First-principles data

hexagonal lanthanum sesquioxide in P$\bar{3}$m1, No. 164, Zr at the La position (Zr$_\text{La}$), charge 0, spin 1/2, about Cs symmetry, nucleus: La with 7 O at 2.37 to 2.95 Å, 3.57 Å from the atom with the most spin, mean of 2 alike
functional: PBEsol on HSE06 geometries
remark: hardly checked against measurements for such a metal; this charge is never the stable one; the isotropic part lacks core polarization
isotropic HFCC for lanthanum-139: -3.48 MHz
lanthanum-139 axial hyperfine parameter b (with A∥ = a + 2b): 4.78 MHz